Calculated properties

Calculations on a self-supporting film (orientation (0001), thickness 1.75 nm) of MoP (P-6m2) (ordered array of 5.5 nitrogen adatoms per nm² on the upper face of 11 atomic layers ending in molybdenum on both sides) with RPBE on rescaled r²SCAN geometries (remark: this method missed its lab check on elements' work functions) yield an average work function of the top and bottom surfaces of 4.29 eV.
Calculations on a shorted capacitor of wurtzite AlN (0001) between Al(111) electrodes (8 cation planes thick, fcc Al strained to fit the film, abrupt single-domain model, planes counted from the interface that the polarization points away from) with r²SCAN+rVV10 (remark: not checked against measurements; an electrode reconstructed) yield a layer-projected DOS at the Fermi energy, cation layer 1 of 0.0036 per eV per cation, a layer-projected DOS at the Fermi energy, cation layer 2 of 0.00034 per eV per cation, a layer-projected DOS at the Fermi energy, cation layer 3 of 3.4e-05 per eV per cation, a layer-projected DOS at the Fermi energy, cation layer 4 of 5.9e-06 per eV per cation, a layer-projected DOS at the Fermi energy, cation layer 5 of 3.9e-05 per eV per cation and a layer-projected DOS at the Fermi energy, cation layer 6 of 0.00034 per eV per cation.
With DD-PBE0 on HSE06 geometries, we obtain for Mg on the Ga site (Mg(Ga)) in monoclinic Ga₂O₃ (charge +1, spin 1, on the Ga site with 6 O at a mean 2.00 Å, about C1 symmetry, nucleus: Ga with 4 O at 1.81 to 1.92 Å, 1.92 Å from the atom with the most spin) (remark: the isotropic part lacks core polarization) a ⁶⁹Ga isotropic hyperfine coupling of -38.8 MHz and a ⁶⁹Ga anisotropic hyperfine parameter b (A∥ = a + 2b) of 1.08 MHz.
Calculations on the loss of one H atom from adsorbed CH₃CHC(O)CCHCHC to the Ir(111) surface, leaving CH₃CC(O)CCHCHC* and H* with RPBE//rev-vdW-DF2 yield an activation energy (E_a) relative to the adsorbed reactant state of 0.43 eV.